DFT results

Calculations on hafnium zirconium titanium oxide (HfZrTi2O8) in Pmm2, #25 with PBE0 yield a computed widest DOS gap near the Fermi level EF of 4.288 eV and a computed HOMO-LUMO gap of 4.288 eV. With PBE+D3(BJ), we obtain for Se substituting for I in CdI2-type MgI2 (sublattice concentration 1/18) a M_tot per cell of 0.998 μ_B and a maximum spin magnetic moment on a single atom of 0.406 μ_B.